DFT results

[r²SCAN molecular dynamics] ML MoS2, one impact of a neutral 25 eV Cl atom, normal incidence, impact parameters 1.44 Å and 1.89 Å to two topmost S atoms, T = 0 K (remark: not checked against measurements; a longer run might end differently; one trajectory, not a mean): relaxed depth of the Cl that stays below the host's highest atom, negative above it = -2.4 Å, number of bonds of the slab remaining broken among retained atoms, after relaxation = 0.00